According to LDA on PBEsol geometries, Mn randomly substituted for Ru in Ru (P63/mmc) (3.1 per 100 lattice sites, begun with parallel moments) has a mean absolute local magnetic moment of 0.00 μ_B and a largest local magnetic moment magnitude of 0.07 μ_B.
According to r2SCAN on HSE06 geometries, the silicon–silicon complex (SiHf–SiHf) in ordered Hf0.5Zr0.5O2 (Pc) (polar orthorhombic phase, Hf and Zr in alternate (001) planes, charge +1, spin 1/2, about C1 symmetry, nucleus: Zr with 7 O at 2.09 to 2.29 Å, 3.7 Å from the atom with the most spin) (remark: a lower, rearranged state exists; the isotropic part lacks core polarization; in a test radical the isotropic part was over 25% off the all-electron value) has a Zr-91 spin-dipolar hyperfine constant A_dip (A∥ = A_iso + 2A_dip) of -0.33 MHz.